First-principles data

Within r2SCAN+rVV10, the band of the rock of CH3 bonded to N (the 3rd highest in wavenumber of 3 such; 2 modes per cell) at the reacting site after the step SiMe3(NMe2) → SiMe3* + NMe2* on bare Si(100), with buckled dimers (p(2×2)) (1.2 nm² cell) (remark: not checked against measurements; this method's intensities are noisy on Si and Ge, and weak ones by twofold or more; the product may have lower forms) is found to have an infrared intensity I_⊥ (per cell, field perpendicular to the surface plane) of 1.0 km/mol.